r2SCAN meta-GGA predicts that Ti-doped tetragonal HfO2 (P42/nmc) with 12.5% of the cation sites substituted (fully relaxed, single Hf28Ti4O64 SQS) (remark: the same calculation in r2SCAN+rVV10 missed its lab check; the tetragonal cell is distorted, and is tetragonal only on average; the cell is held, and may deform if free; linear only in small fields) has a tr(ε^S)/3 (static, relative) of 46.3, a minimum principal value of the static relative permittivity tensor at fixed strain of 19.2, an intermediate principal component of the static permittivity tensor (clamped) of 44.4 and a highest principal static k value at fixed strain of 75.4.